DFT results

According to PBEsol, ReB2-type RuB2 (remark: without LO-TO splitting) has a top optical phonon of 696 cm-1.